{"formula": "m-HfO2", "case": "(In_Hf + In_Hf) complex, charge -1, spin 1/2, about C1 symmetry, nucleus: O with 1 Hf at 2.12 Å and 2 In at 2.19 to 2.27 Å, with the most spin", "xc": "HSE06", "remark": "this charge is never the stable one", "¹⁷O isotropic hyperfine coupling constant [MHz]": -45.0, "anisotropic ¹⁷O hyperfine coupling constant b (A∥ = a + 2b) [MHz]": -126, "e²qQ/h for ¹⁷O [MHz]": -14.6, "ηQ": 0.23, "local spin population from Voronoi analysis [electrons]": 0.862, "s contribution to the site's PAW-sphere spin magnetisation [electrons]": 0.012}